Simulation summary

When a parallel bilayer of WS2 in AbA AbA stacking (under a vertical pressure of 4 GPa, sites lettered from the bottom, anions in capitals) is calculated with DFT-LDA (remark: not checked against measurements), the ΔH relative to AbA BcB is 202.96 meV per unit cell and the interlayer distance between facing atomic planes is 3.261 Å.
When a parallel bilayer of MoSe2 midway between AbA BcB and AbA CaC stacking (under a vertical pressure of 8 GPa, sites lettered from the bottom, anions in capitals) is calculated with optB86b-vdW (remark: not checked against measurements; sensitive to the choice of valence shells), the ΔH relative to AbA BcB is 66.76 meV per unit cell and the interlayer distance between facing atomic planes is 2.749 Å.
When a parallel bilayer of H-MoTe2 with its upper layer shifted 5/12 of the cell's long diagonal from AbA AbA stacking (under a vertical pressure of 1 GPa, sites lettered from the bottom, anions in capitals, AbA BcB is at 1/3) is calculated with r²SCAN+rVV10 (remark: not checked against measurements), the ΔH relative to AbA BcB is 15.38 meV per unit cell, the interlayer distance between facing atomic planes is 3.485 Å and the Δφ (electrostatic potential in vacuum, above minus below) is -43.9 mV.
When a parallel bilayer of MoS2 in AbA AbA stacking (under a vertical pressure of 2 GPa, sites lettered from the bottom, anions in capitals) is calculated with r²SCAN+rVV10 (remark: not checked against measurements), the ΔH relative to AbA BcB is 130.88 meV per unit cell and the interlayer distance between facing atomic planes is 3.463 Å.
When a parallel bilayer of WSe2 with its upper layer shifted 1/6 of the cell's long diagonal from AbA AbA stacking (under a vertical pressure of 8 GPa, sites lettered from the bottom, anions in capitals, AbA BcB is at 1/3) is calculated with r²SCAN+rVV10 (remark: not checked against measurements), the ΔH relative to AbA BcB is 192.82 meV per unit cell, the interlayer distance between facing atomic planes is 3.044 Å and the Δφ (electrostatic potential in vacuum, above minus below) is -27.4 mV.